α-quartz SiO2 (P3_221, #154), complex formed by a silicon vacancy and an interstitial hydrogen atom, most stable geometry for each charge state by hybrid DFT (HSE06) (remark: depends on the cell's size; not checked against measurements) -> hydrostatic strain-induced shift in formation energy for charge state q = -1 at ΔV/V = -1.5%, with EF at the valence band maximum -143 meV, hydrostatic strain-induced shift in formation energy for charge state q = -1 at ΔV/V = +1.5%, with EF at the valence band maximum 159 meV, E_form(ε_biax = -2%) − E_form(ε_biax = 0), (001) plane, q = -1, EF = EV -181 meV, E_form(ε_biax = +2%) − E_form(ε_biax = 0), (001) plane, q = -1, EF = EV 305 meV, change in defect formation energy at -1% strain under uniaxial stress along [100] for charge state -1, most favorable orientation, Fermi level at the VBM -84 meV, change in defect formation energy at +1% strain under uniaxial stress along [100] for charge state -1, most favorable orientation, Fermi level at the VBM -12 meV